LaCu3 in R-3m, (10-14) surface
functional: r2SCAN+rVV10
surface energy: 1.34 J/m²

orthorhombic Y2BiScS6 in Ibca, (101) facet
functional: r²SCAN
surface energy: 0.59 J/m²

trigonal Co7Ge2 in P-3m1, (01-12) facet
functional: r²SCAN
surface energy: 1.87 J/m²

monoclinic Sr5Si2N6 in C2/m, (10-1) facet
functional: r²SCAN
remark: perhaps lowered by a distortion
surface energy: 0.86 J/m²